orthorhombic LaHfNO2 (No. 51), pressurized to 7.5 GPa | PBEsol | directionally averaged hole effective mass (harmonic mean) 0.567 m_e
trigonal Sr3Ga3Ge2TaO14 (No. 150) | DD-r2SCANH | computed minimum direct energy gap 7.043 eV
monoclinic Nb2Ni2Zn3 (No. 12) | MACE-MPA-0 (machine-learned potential) (remark: without LO-TO splitting) | top zone-centre optical mode 266 1/cm
TlPb2F5 (I4/mmm), on the lattice of CsPb2F5 | rev-vdW-DF2 | C33 20.62 GPa | C44 2.78 GPa | Poisson's ratio νH in the Hill approximation 0.311
monoclinic Hf3Zr2N4 (No. 12), pressurized to 2.5 GPa | r²SCAN | maximum first-shell Hf–neighbour separation r_max 2.279 Å | volume change -1.045 %
cubic PtNi (No. 198) | PBEsol+DMFT | largest long-lived d-shell local moment in the paramagnetic state 0.405 Bohr magnetons | max. d-shell μ_inst 1.080 Bohr magnetons | mass enhancement m*/m 1.730
BaBi2Sc2O7 (R32) | HSE06 | crystal density 5.105 g/cm^3 | mean nearest-neighbour (NN) spacing 2.053 Å | a-axis lattice constant 5.851 Å | lattice constant c 24.92 Å | ⟨d⟩ from the Sc site to its 4 NNs 1.977 Å
rhombohedral NbSi4C5 (No. 160) | LAK | computed bandgap energy 0.0 eV
tetragonal B7N4P3 (No. 119), under uniaxial strain of +1% in the [100] direction | GFN1-xTB (tight binding) | electron band mass 2.19 m_e
Sn3Mg2SeTe4 (R3m) | PET-MAD-S 1.6 (machine-learned potential) | Hill-averaged shear modulus GH 24.53 GPa | Young's modulus E in the Hill approximation 61.84 GPa | C11 72.58 GPa | C12 26.63 GPa | C13 30.14 GPa | C33 68.23 GPa
orthorhombic W3SeS (No. 63) | BEEF-vdW | formation energy per atom 0.1 eV per atom
Na3Mn2BiO6 (C2) | HSE06 | magnetization M 0.0 μB/atom
Pd5Ag2Sb (I4/mmm) | PET-MAD-S 1.6 (machine-learned potential) | C44 69.58 GPa | Poisson's ratio νH in the Hill approximation 0.340 | longitudinal wave speed cL in a polycrystal 4.144 km/s | transverse acoustic velocity vT in polycrystalline form 2.041 km/s | θD from elastic constants 270.0 K
RuIn3 (P42/mnm) | PET-OMAD-S (machine-learned potential) | average volume per atom 22 Å³/atom
monoclinic C4H9PO4Se (No. 7), pressurized to 2 GPa | r2SCAN+rVV10 | average volume per atom 10 Å³/atom
tetragonal CrAuPd6 (No. 123) | r²SCAN (remark: not the ground state) | density of states within about 0.2 eV of the Fermi energy 1.306 states/eV per atom | DOS spin polarization near EF 30.76 % | maximum local spin moment 3.277 Bohr magnetons